First-principles data

At the RPBE//r2SCAN+rVV10 level, the removal of one surface atom as CF2(g) on diamond(111), with one H on each top C atom, after adsorbing 2.3 HF per nm² (cell area 0.88 nm²) (remark: not checked against measurements; a rebuilt layer, which a real surface needn't reach; an upper bound) shows a removal energy (at the easiest site found, with any ligands taken from the surface) of 5.43 eV.
At the RPBE//r2SCAN+rVV10 level, the removal of one surface atom as ZrF(g) on ZrN(100), initially unterminated, after 7.2 N/nm² were exchanged for 3 F each (cell area 0.84 nm²) (remark: not checked against measurements; a rebuilt layer, which a real surface needn't reach; an upper bound; its electronic state is in doubt) shows a removal energy (at the easiest site found, with any ligands taken from the surface) of 4.19 eV.
At the rev-vdW-DF2//r2SCAN+rVV10 level, the removal of one surface atom as GaBr3(g) on NH2/NH3-terminated GaN(0001) (3:1, one ligand on every top Ga) after NH2-to-Br exchange at 5.7 sites/nm² (cell area 1.05 nm²) (remark: not checked against measurements; a rebuilt layer, which a real surface needn't reach; an upper bound; the polar slab has an unscreened field) shows a removal energy (at the easiest site found, with any ligands taken from the surface) of 4.10 eV.
At the r2SCAN+rVV10 level, the removal of one surface atom as GeH2(g) on Ge(111)-H surface with 4.8 nm⁻² of additional adsorbed H on top of one H per top Ge atom (cell area 1.25 nm²) (remark: not checked against measurements; a rebuilt layer, which a real surface needn't reach; an upper bound) shows a removal energy (at the easiest site found, with any ligands taken from the surface) of 2.35 eV.
At the RPBE//r2SCAN+rVV10 level, the removal of one surface atom as H2O(g) on initially bare tetragonal SrTiO3(001), SrO-ended, after adsorbing 5.0 HCl per nm² (1.21 nm² cell) (remark: not checked against measurements; a rebuilt layer, which a real surface needn't reach; an upper bound) shows a removal energy (at the easiest site found, with any ligands taken from the surface) of 1.17 eV.
At the HSE06//r2SCAN+rVV10 level, the removal of one surface atom as SiBr3(g) on initially clean Si(100)-p(2×2) with buckled dimers after adsorption of 6.8 HBr molecules per nm² (cell area 1.18 nm²) (remark: not checked against measurements; a rebuilt layer, which a real surface needn't reach; an upper bound) shows a removal energy (at the easiest site found, with any ligands taken from the surface) of 2.46 eV.
At the rev-vdW-DF2//r2SCAN+rVV10 level, the removal of one surface atom as NH3(g) on rearranged bare β-Si3N4(0001) after hydrogen adsorption to a coverage of 9.3 nm⁻² (cell area 1.50 nm²) (remark: not checked against measurements; a rebuilt layer, which a real surface needn't reach; an upper bound) shows a removal energy (at the easiest site found, with any ligands taken from the surface) of 5.07 eV.
According to HSE06//r2SCAN+rVV10, the removal of one surface atom as H2O(g) on rearranged OH-terminated amorphous SiO2 after adsorption of 0.7 HCl/nm² (cell area 1.45 nm²) (remark: not checked against measurements; a rebuilt layer, which a real surface needn't reach; an upper bound; one patch of a glass that a learned potential made) has a removal energy (at the easiest site found, with any ligands taken from the surface) of 0.89 eV.
At the rev-vdW-DF2//r2SCAN+rVV10 level, the removal of one surface atom as NiF2(g) on F adsorbed on clean NiAl(110), coverage 17.3 nm⁻² (cell area 0.92 nm²) (remark: not checked against measurements; a rebuilt layer, which a real surface needn't reach; an upper bound) shows a removal energy (at the easiest site found, with any ligands taken from the surface) of 7.39 eV.
According to HSE06//r2SCAN+rVV10, the removal of one surface atom as SiH4(g) on initially bare 4H-SiC(11-20), after adsorbing 22.4 H per nm² (1.07 nm² cell) (remark: not checked against measurements; a rebuilt layer, which a real surface needn't reach; an upper bound) has a removal energy (at the easiest site found, with any ligands taken from the surface) of 3.84 eV.
According to r2SCAN+rVV10, the removal of one surface atom as CoBr3(g) on clean CoSi2(111) (Si-Co-Si trilayer at the surface) after uptake of 12.8 Br/nm² (cell area 1.10 nm²) (remark: not checked against measurements; a rebuilt layer, which a real surface needn't reach; an upper bound) has a removal energy (at the easiest site found, with any ligands taken from the surface) of 4.78 eV.
According to r2SCAN+rVV10, the removal of one surface atom as SiCl3(g) on 9.8 Cl atoms nm⁻² on initially bare Si0.5Ge0.5(100) with p(2×2) buckled dimers (cell area 1.23 nm²) (remark: not checked against measurements; a rebuilt layer, which a real surface needn't reach; an upper bound; one random arrangement of the alloy) has a removal energy (at the easiest site found, with any ligands taken from the surface) of 2.30 eV.
At the HSE06//r2SCAN+rVV10 level, the removal of one surface atom as ZnCl2(g) on initially bare amorphous InGaZnO4, after replacing 6.0 O per nm² by 2 Cl each (1.16 nm² cell) (remark: not checked against measurements; a rebuilt layer, which a real surface needn't reach; an upper bound; one patch of a glass that a learned potential made) shows a removal energy (at the easiest site found, with any ligands taken from the surface) of 1.63 eV.
According to rev-vdW-DF2//r2SCAN+rVV10, the removal of one surface atom as H2O(g) on initially bare rutile GeO2(110), after adsorbing 3.7 HF per nm² (1.07 nm² cell) (remark: not checked against measurements; an upper bound; sensitive to the slab's thickness) has a removal energy (at the easiest site found, with any ligands taken from the surface) of 3.07 eV.
According to HSE06//r2SCAN+rVV10, the removal of one surface atom as H2O(g) on rearranged fluorinated (-111)-oriented monoclinic HfO2 surface with F, after adsorption of 1.5 × 10¹⁴ HF molecules/cm² (cell area 1.31 nm²) (remark: not checked against measurements; a rebuilt layer, which a real surface needn't reach; an upper bound) has a removal energy (at the easiest site found, with any ligands taken from the surface) of 1.20 eV.
According to rev-vdW-DF2//r2SCAN+rVV10, the removal of one surface atom as AgO(g) on O/Ag(100) with 3.0 O atoms nm⁻² adsorbed on the originally clean surface (cell area 1.33 nm²) (remark: not checked against measurements; an upper bound) has a removal energy (at the easiest site found, with any ligands taken from the surface) of 4.72 eV.